TASK gives tetragonal CrIr(110) surface [P4/mmm] (d_slab = 13.1 Å) (remark: doubtful: the cells may be in different spin or electronic states, so their differences needn't come from the stated change) a magnetic moment of 1.53 μB/atom.
r²SCAN gives neutral Ta on the Na site (Ta_Na) in trigonal ordered Na₀.₅Li₀.₅TaS₂ [P3̄m1] (supercell size: 72 atoms, reference: pure elements) a formation energy of 4.64 eV.
r²SCAN predicts that monoclinic RbGeF₂Cl(010) surface [P2₁/m] (d_slab = 9.0 Å) has a surface energy of 0.16 J/m2.
GFN1-xTB (tight binding) gives neutral interstitial O (Oᵢ) in lacunar spinel Nb₄GaS₈ (26-atom host supercell) a density of states within about 0.4 eV of the Fermi level of 0.753 states/eV per atom.